Calculated properties

Task: estimate the GLLB-SC result for Al$_{4}$Te$_{2}$SeS in No. 156 (+1% uniaxial strain parallel to [1$\bar{1}$00]).
Answer: electron effective mass 0.44 m0

Q: What does r2SCAN meta-GGA give for ordered W$_{0.25}$Mo$_{0.75}$S$_{2}$ in No. 187 (under uniaxial strain of +1.5% in the [11$\bar{2}$0] direction, other dimensions fixed) (remark: doubtful)?
A: The electron effective mass is 0.63 m0.

Q: What does r2SCAN meta-GGA give for Sn$_{3}$HfO$_{8}$ in No. 121?
A: The electron effective mass is 0.26 m0.

Task: estimate the DFT-LDA result for Ga$_{4}$In$_{4}$SSe$_{7}$ in No. 156.
Answer: electron effective mass 0.10 m0

Q: What does GGA-PBEsol give for Zr$_{2}$Pb$_{3}$O$_{7}$ in No. 139?
A: The electron effective mass is 0.40 m0.

Q: What does GGA-PBEsol give for Cd$_{3}$S$_{2}$Se in No. 156 ((10$\bar{1}$0)-plane biaxial strain: -1%)?
A: The electron effective mass is 0.09 m0.

Q: What does GGA-PBE give for Pb2SnO4 in P42/mbc (at 4 GPa)?
A: The electron effective mass is 0.30 m0.

Task: estimate the GGA-PBEsol result for a 2D sheet of HgBr$_{2}$.
Answer: electron effective mass 0.52 m0

Task: estimate the rev-vdW-DF2 result for In$_{2}$PBr in No. 187 (remark: doubtful).
Answer: electron effective mass 0.51 m0

Task: estimate the WC result for B1 SrTe ((001)-plane biaxial strain: +1.5%) (remark: doubtful).
Answer: electron effective mass 0.35 m0

Q: What does PBE+D3(BJ) give for SnGe2SiO8 in Imm2?
A: The electron effective mass is 0.25 m0.

Task: estimate the GGA-PBEsol result for Mg$_{2}$GeO$_{2}$S$_{2}$ in No. 8 ((001) in-plane biaxial strain of +2.4%, no out-of-plane cell relaxation).
Answer: electron effective mass 0.27 m0

Q: What does GFN1-xTB (tight binding) give for ordered Ge$_{0.1875}$Si$_{0.8125}$ in No. 8 (-1% uniaxial strain parallel to [100]) (remark: doubtful)?
A: The electron effective mass is 0.34 m0.

Task: estimate the r2SCAN meta-GGA result for YSc2N3 in P21/m (remark: doubtful).
Answer: electron effective mass 0.23 m0

Task: estimate the GGA-PBEsol result for NbZn$_{2}$AsO$_{7}$ in No. 12.
Answer: electron effective mass 0.53 m0

Task: estimate the LDA (VWN) result for ordered InCl$_{0.5}$I$_{0.5}$ in No. 38.
Answer: electron effective mass 0.25 m0

Q: What does PBE+D3(BJ) give for ordered In$_{0.75}$Ga$_{0.25}$Se in No. 156?
A: The electron effective mass is 0.07 m0.

Task: estimate the r2SCAN meta-GGA result for AlInB$_{2}$N$_{4}$ in No. 6 ((010)-plane biaxial strain: +2%).
Answer: electron effective mass 0.32 m0

Task: estimate the r2SCAN meta-GGA result for ThZr2O6 in C2/m.
Answer: electron effective mass 1.70 m0

Q: What does r2SCAN meta-GGA give for Ge$_{4}$S$_{2}$TeSe in No. 6?
A: The electron effective mass is 0.27 m0.

Q: What does revTPSS give for ordered Ge$_{0.5}$Si$_{0.5}$O$_{2}$ in No. 9 ((100)-plane biaxial strain: +1%)?
A: The electron effective mass is 0.56 m0.

Q: What does vdW-DF give for h-BN in P63/mmc (+1.5% biaxial strain in the (0001) plane)?
A: The electron effective mass is 0.53 m0.

Task: estimate the GLLB-SC result for Al$_{3}$GaAsSb$_{3}$ in No. 8 ((100)-plane biaxial strain: -2%) (remark: doubtful).
Answer: electron effective mass 0.11 m0

Task: estimate the GGA-PBEsol result for ordered Ga$_{0.5}$Al$_{0.5}$N in No. 156 ((0001)-plane biaxial strain: +2.4%).
Answer: electron effective mass 0.23 m0

Q: What does GGA-PBE give for InNO$_{3}$ in No. 160 (remark: doubtful)?
A: The electron effective mass is 1.70 m0.

Task: estimate the DFT-LDA result for aluminum chloride (AlCl3) in No. 12.
Answer: electron effective mass 1.02 m0

Q: What does WC give for CuK$_{2}$Sb in No. 63?
A: The electron effective mass is 0.42 m0.

Q: What does PBE+D3(BJ) give for Sn$_{3}$HfS$_{2}$Se$_{6}$ in No. 156 ((0001)-plane biaxial strain: +1.6%)?
A: The electron effective mass is 0.42 m0.

Q: What does PBE+D3 give for Al$_{5}$In$_{2}$P$_{7}$ in No. 119?
A: The electron effective mass is 0.37 m0.

Q: What does GGA-PBEsol give for orthorhombic ScLaO$_{3}$ ((001)-plane biaxial strain: +2%)?
A: The electron effective mass is 1.32 m0.

Task: estimate the mBJ result for AlGa$_{2}$P$_{2}$As in No. 156.
Answer: electron effective mass 0.19 m0

Task: estimate the rVV10 result for WMoTe4 in Pmmn (+1.5% uniaxial strain along [001]) (remark: doubtful).
Answer: electron effective mass 0.60 m0